amorphous H12Si108 (a-Si:H, 10 at.% H), reaction Si-H + HF → Si-F + H2 of one molecule with one Si-H bond, at one 1.49 Å bond picked for a low transition state, with the attacked Si bonded to H at 1.49, H at 1.49, Si at 2.30 and Si at 2.30 Å, and the leaving H to Si at 1.49 Å, the 1st of 2 such
functional: r2SCAN+rVV10
remark: barely checked against measurements; a learned potential made the glass; other bonds change too; some cells of the glass have a lower form; probably about 0.2 eV too low, to judge by coupled cluster on molecules; the highest of 2 saddles
transition-state energy (relative to the free gas and the empty glass): 0.91 eV

CuAu-ordered GaAlAs2, Ag replacing Ga, atomically ordered alloy
functional: DD-RSH-CAM
distance from the Ag atom to its nearest neighbour, As (charge -2): 2.54 Å
displacement of the Ag atom from the lattice site (charge -2): 0.03 Å

underdense amorphous InGaZnO4 of density 5.24 g/cm³, O atom (neighbours Ga at 1.87 Å (which has 5 O), Zn at 1.96 Å (4 O), In at 2.10 Å (5 O)), defect-free, melt-quenched sample 4
functional: r2SCAN
remark: not checked against measurements; a learned potential made the glass
initial-state O 1s binding-energy shift (relative to its element's mean in the defect-free film): -0.46 eV

transfer of one hydrogen atom from adsorbed Mo(NH)F5 to the Mo/N-terminated β-Mo2N(001) surface to leave adsorbed MoNF5
functional: rev-vdW-DF2
remark: this method puts whole depositions too far uphill
reaction energy (each species adsorbed separately): -0.60 eV

Y- and Ta-codoped o-Hf0.5Zr0.5O2 (Pca2₁), Y at 6.25% and Ta at 6.25% of the cation sublattice, coherently strained (001) film, 0% biaxial, disorder represented by one Hf14Zr14Y2Ta2O64 quasirandom cell, single ferroelectric domain, 1-axis long, 3-axis parallel to the fluorite-referenced polarization
functional: PBEsol
remark: not checked against measurements
elastic constant C11: 367 GPa
elastic constant C22: 381 GPa
elastic constant C33: 369 GPa
elastic constant C23: 128 GPa
elastic constant C13: 114 GPa
elastic constant C12: 146 GPa

cubic BN (F-43m, no. 216), sheared along [-1-12] on (111), cell otherwise free to relax
functional: r2SCAN
distance between the B-N neighbours that the load stretches most (at 0% shear strain): 1.563 Å
distance between the B-N neighbours that the load stretches most (at 1.4% shear strain): 1.563 Å
distance between the B-N neighbours that the load stretches most (at 3.5% shear strain): 1.565 Å
distance between the B-N neighbours that the load stretches most (at 7% shear strain): 1.569 Å
distance between the B-N neighbours that the load stretches most (at 10.5% shear strain): 1.577 Å
distance between the B-N neighbours that the load stretches most (at 14% shear strain): 1.590 Å

gas-phase reaction Hf(OMe)4 → HfH(OMe)3 + HCHO
functional: ωB97M(2)//PBE0-D3(BJ)
remark: not checked against measurements
reaction enthalpy at 298 K: 243.6 kJ/mol

hydroxylated monoclinic HfO2(-111) surface with terminal and bridging OH densities of 2.3 and 2.3 nm⁻², respectively, reaction O-H* + Hf(OtBu)4 → O-Hf(OtBu)3* + tBuOH (first ligand exchange), 1.31 nm² supercell
functional: transition-state theory on rev-vdW-DF2//r2SCAN+rVV10
remark: r2SCAN+rVV10 missed its lab check on barriers; a higher saddle may lie on the way; crowded by its periodic images; the products lie above the transition state
log10 of the rate constant of crossing the barrier in s⁻¹ (from the adsorbed state, 100 °C): 1.5
log10 of the rate constant of crossing the barrier in s⁻¹ (from the adsorbed state, 200 °C): 4.0
log10 of the rate constant of crossing the barrier in s⁻¹ (from the adsorbed state, 300 °C): 5.5
log10 of the rate constant of crossing the barrier in s⁻¹ (from the adsorbed state, 400 °C): 6.6